We ran r2SCAN+rVV10 on RhSb₃S₈ in R-3m (at 600 K) and found that its median speed (heat carriers along the best direction) is 2.2 km/s and its median lifetime (heat carriers along the best direction) is 5.4 ps.
When InMo₃Te₃ in P6₃/m is calculated with r2SCAN + spin-orbit coupling (remark: The undoped crystal's own electrons and holes change the coefficient by 10 μV/K or more up to 10²⁰ per cm³ at 300 K, up to 10²⁰ at 600 K and up to 10²⁰ at 900 K, and the second set's often at heavier doping and lower temperature too. Those values, of which some even have their sign reversed, hang on the overlap, and on giving electrons and holes the same relaxation time. r2SCAN can close a real gap), the undoped Seebeck coefficient (a, 300 K) is -10 μV/K, the undoped Seebeck coefficient (a, 600 K) is -37 μV/K, the undoped Seebeck coefficient (a, 900 K) is -65 μV/K, the undoped Seebeck coefficient (c, 300 K) is 23 μV/K, the undoped Seebeck coefficient (c, 600 K) is 3 μV/K and the undoped Seebeck coefficient (c, 900 K) is -5 μV/K.
We ran DFT (r2SCAN) on Pr₄NS₃Cl₃ in P6₃mc and found that its largest Pockels coefficient is 4.56 pm/V, its largest n3r is 60.2 pm/V and its largest n3r over the permittivity along the field is 3.52 pm/V.
We ran r2SCAN+U on Cr(SO₄)F in C2/c and found that its highest phonon frequency is 1260 cm-1, its highest longitudinal phonon frequency at gamma is 1250 cm-1, its mean phonon frequency is 497 cm-1, its Debye temperature of the mean phonon frequency is 954 K, its widest phonon gap is 367 cm-1 and its zero point energy is 92.5 meV/atom.
We ran r2SCAN+rVV10 on Ba₂ZnSnS₅ in Cmc2₁ (at 300 K) and found that its lattice thermal conductivity is 1.5 W/(m K), its isotopically pure lattice thermal conductivity is 1.5 W/(m K), its lattice thermal conductivity in 100 nm grains is 1.1 W/(m K), its lattice thermal diffusivity is 1.0 mm²/s, its isochoric heat capacity is 1.53 MJ/(m³ K) and its heat capacity weighted anharmonic linewidth percent of frequency is 3.4.
We ran HSE06 + spin-orbit coupling on holes in TlIO₄ (thallium metaperiodate) in I4₁/a and found that its highest power factor over relaxation time (300 K) is 17 ×10¹⁰ W/(m K² s), its highest power factor over relaxation time (600 K) is 31 ×10¹⁰ W/(m K² s) and its highest power factor over relaxation time (900 K) is 39 ×10¹⁰ W/(m K² s).
When LaHfSbO₆ in P-31c is calculated with DFT (r2SCAN), the highest phonon frequency is 683 cm-1, the highest longitudinal phonon frequency at gamma is 683 cm-1, the mean phonon frequency is 347 cm-1, the Debye temperature of the mean phonon frequency is 665 K, the widest phonon gap is 58 cm-1 and the zero point energy is 64.5 meV/atom.
When holes in ZnAlON in Pca2₁ is calculated with HSE06 + spin-orbit coupling, the Seebeck coefficient at 300 K (doping 1e+18 per cm³) is 684 μV/K, the Seebeck coefficient at 300 K (doping 1e+19 per cm³) is 486 μV/K, the Seebeck coefficient at 300 K (doping 1e+20 per cm³) is 290 μV/K and the Seebeck coefficient at 300 K (doping 1e+21 per cm³) is 108 μV/K.